{"formula": "FrRb2Br3", "sg": "P-3m1, no. 164", "xc": "r2SCAN+rVV10", "average Bader charge of Fr [e]": 0.84, "average Bader charge of Rb [e]": 0.84, "average Bader charge of Br [e]": -0.84}
{"formula": "CuNbO3", "sg": "P2_1/c, no. 14", "xc": "r2SCAN", "average Bader charge of Cu [e]": 0.84, "average Bader charge of Nb [e]": 2.80, "average Bader charge of O [e]": -1.21}